Simulation summary

Calculations on the etch step (*Ge)(*Si)(*SiH)GeH + HCl(g) → (*Ge)(*Si)GeHCl + *SiH2 (HCl breaking the Ge-Si dimer bond) on Si0.5Ge0.5(100)-(2×1), with one H on each dimer atom (at the Ge that starts bonded to H at 1.54, Si at 2.40, Si at 2.46 and Ge at 2.44 Å, whose 2.46 Å bond breaks, 1.22 nm² cell) with r2SCAN+rVV10 (remark: not checked against measurements; one random arrangement of the alloy) yield an adsorption energy before reaction (negative if bound) of -0.20 eV and a reaction energy (from the separated reactants to the product) of -0.70 eV.

Calculations on the vapor-phase protolysis SiH2(N(CH3)2)(NH2) + NH3 → SiH(N(CH3)2)(NH2)2 + H2 with ωB97X-D3(BJ) yield a reaction entropy at 298 K and 1 bar of -36.1 J/(mol K) and a zero-point contribution to the reaction enthalpy of -14.8 kJ/mol.